Calculated properties

reaction W((CH3)3CN)2(N(CH3)2)2(g) + 2 (CH3)2NNH2(g) → W(s) + 4 HN(CH3)2(g) + 3 CH3NCH2(g) + CH3CN(g); ωB97M-V with measured sublimation enthalpies (remark: this method missed its lab check); heat of reaction at 298 K (ΔH): 2.24 eV
wurtzite zinc oxide, vanadium incorporated on the zinc sublattice, charge state +3; PBEsol (partly with r2SCAN force constants) + T-matrix (remark: not checked against measurements; the defect's scattering is probably a little low; a charged defect's resonance can depend on the cell's size); lowest resonant phonon-scattering frequency, sharp or broad, from the scattering phase shifts: 2.4 THz
clean AlN(10-10), surface N atom (bonded to 3 Al, and to Ta of the adsorbate; 0.1 Å above the adsorbate-free surface's top heavy atom) beside reacted TaCl5 (split into Cl4Ta (on Al and N) and Cl (on Al)), at a coverage of 1.08/nm²; PBEsol ΔSCF on r2SCAN+rVV10 geometries (remark: its lab check passed, but had no case like this; other products may be lower); EB(N 1s) (adsorbate-free surface E_vac = 0, calibrated to one experimental line): 401.82 eV; XPS chemical shift of N 1s from the substrate component: 0.46 eV
gaseous GeI2, name: diiodogermylene; binary-encounter-Bethe (BEB) theory on G0W0 levels//ωB97X-D3(BJ) (remark: not checked against measurements); electron-impact TICS at 10 eV: 0.369 Å²; electron-impact TICS at 12 eV: 2.26 Å²; electron-impact TICS at 15 eV: 5.47 Å²; electron-impact TICS at 20 eV: 9.39 Å²; electron-impact TICS at 30 eV: 13.6 Å²; electron-impact TICS at 50 eV: 15.5 Å²
Si adatom on the Si-terminated (110) surface of C49 ZrSi2, lowest-energy displacement pattern found for the top atoms in the termination's own unit cell; RPBE (remark: the same calculation in r2SCAN missed its lab check on pure metals' adatoms; its lowest form is Si vacancy plus 2 × Si adatom; may not be converged with the cell's size; a lower path may exist; this form of the face wouldn't be stable in equilibrium); migration energy Em for motion along [001]: 0.99 eV; saddle-point energy for hopping along [001], referenced to the unreconstructed defect: 0.48 eV
solid Mn(C9H9S)(CO)3, molecular crystal, space group P21/m, 2 formula units per primitive cell; rev-vdW-DF2; ⟨Mn–C⟩: 2.030 Å; shortest intermolecular carbon–hydrogen contact distance: 2.82 Å; shortest intermolecular oxygen–hydrogen contact distance: 2.58 Å; shortest intermolecular sulfur–hydrogen contact distance: 2.98 Å; shortest intermolecular manganese–oxygen contact distance: 4.22 Å
the reaction H2O2* → 2 OH* on Ir(111) precovered with 7.8 Cl per nm², 1.03 nm² cell; harmonic transition-state theory on r2SCAN+rVV10//rev-vdW-DF2 (remark: the same calculation in rev-vdW-DF2 missed its lab check on clean surfaces' barriers; the layer rearranges into a higher form than its reference, and a lower one may exist; the saddle has no imaginary mode on a rigid slab; the search may have missed a lower arrangement of the layer; the saddle is mainly another motion than the bond's breaking); base-10 logarithm of the forward reaction rate constant in s⁻¹ at 200 °C: 10.5; base-10 logarithm of the forward reaction rate constant in s⁻¹ at 300 °C: 10.9; base-10 logarithm of the forward reaction rate constant in s⁻¹ at 400 °C: 11.2; 300 °C reverse rate constant per site at unit coverages, log10(k/s⁻¹): -6.1
H interstitial in amorphous InGaZnO4 (cooling rate 3 K/ps); HSE06 + transition-state theory with r2SCAN prefactors (remark: a learned potential made the glass; the activation energy is too high, to judge by measurements); std. dev. over samples of the defect's diffusion activation energy, q = +1, 100–400 °C: 0.14 eV
Si–O bond cleavage in Si(CH2Cl)(CH3)2-OSiH3 (silylated oxide or low-k film cluster model) by OH⁻ in aqueous solution, with 3 extra explicit water molecules and 1 M etchant, via an associative route; ωB97M-V/C-PCM//B3LYP-D4 (remark: this method missed its lab check); Gibbs free energy of association of the separated reactants into the reactant complex at 25 °C: 40.2 kJ/mol; activation free energy from the separated reactants to the first transition state (Si–O bond formation) at 25 °C: 60.8 kJ/mol; Gibbs free energy of the intermediate (adduct) relative to the separated reactants at 25 °C: 47.5 kJ/mol; G_rel(TS2) at 25 °C (Si–O bond rupture, isolated reactants = 0): 55.8 kJ/mol; Gibbs free energy of the product complex relative to the separated reactants at 25 °C: -0.9 kJ/mol
reaction of BBr2Cl with HCl to form BBrCl2 and HBr in the gas phase; transition-state theory with Eckart tunneling on PW6B95-D3(BJ)//ωB97X-D3(BJ) (remark: the same calculation in ωB97M-V missed its lab check on rates); log10 of the bimolecular rate constant in cm³/(molecule·s) at 100 °C (high-pressure limit): -24.5; log10 of the bimolecular rate constant in cm³/(molecule·s) at 200 °C (high-pressure limit): -22.1; log10 of the bimolecular rate constant in cm³/(molecule·s) at 300 °C (high-pressure limit): -20.4; log10 of the bimolecular rate constant in cm³/(molecule·s) at 400 °C (high-pressure limit): -19.3
hydroxylated alpha-Al2O3 (0001) carrying 15.3 × 10¹⁴ bridging OH/cm², band of the symmetric C-H stretch of CH3 bonded to Si (3 modes per cell) at the reacting site before the step O-SiMe3* + AlMe3 → O-AlMe2* + SiMe4 (earlier: SiMe3(NMe2) binds at O-H and loses NMe2 as HNMe2), lateral cell size 1.4 nm²; GGA-PBEsol; average bond length for the stretching mode: 1.105 Å
amorphous indium gallium zinc oxide with an atomic ratio of In:Ga:Zn = 4:1:1, O atom (bonded to 3 In; 3.05 Å from the defect) at an O vacancy (charge 0; the missing O was bonded to 3 In; nearest metals In at 1.7 Å, In at 2.1 Å, In at 2.5 Å, In at 3.1 Å and In at 3.1 Å); LAK on r2SCAN geometries (remark: such values missed their lab check; a learned potential made the glass; it may ionize in a larger cell); electric quadrupole coupling constant C_Q of the O-17 nucleus: 4.21 MHz
amorphous gallium zinc oxide with an atomic Ga:Zn ratio of 5:1, O atom (neighbours Ga at 1.79 Å (which has 4 O), Ga at 1.96 Å (5 O), Zn at 1.97 Å (4 O)), no defects, quench #8; r2SCAN ΔSCF (remark: not checked against measurements; a learned potential made the glass); O 1s core-level shift (CLS) from the mean O binding energy in the pristine film: -0.46 eV
rutile (titanium dioxide), Pt_{Ti} center, M_tot = 2 μ_B at q = +2, M_tot = 1 μ_B at q = +1; r²SCAN (remark: the spin is unsure; depends on the cell's size; such barriers missed their lab check, and real ones can be far lower); classical electron capture barrier at charge +2 from the configuration coordinate diagram: 1.07 eV
third transition state in the aqueous cleavage of the Ge-Ge bond of Ge(GeH3)(OH)2-GeH3 (a cluster model of germanium) by HF2⁻, 1 further explicit water, etchant at 1 mol/L, associative path; at this point: 2 H transfers; B3LYP-D4/C-PCM; length of the Ge–Ge bond to the leaving group: 4.179 Å; absolute value of the imaginary frequency: 1262 cm-1
tetragonal PbZr0.5Ti0.5O3(001) thin film (space group P4mm) with chromium (001) top and bottom electrodes shorted together, 17 cation planes thick, ending in (Zr,Ti)O2, ordered alloy, bcc Cr strained to fit the film, abrupt single-domain model; RPBE on r2SCAN+rVV10 geometries (remark: not checked against measurements; carriers spilled into the film in r2SCAN+rVV10, so barriers and fields reflect a pinned band edge, not the interface); Ez in the film (+z along the out-of-plane polarization): -1.8 MV/cm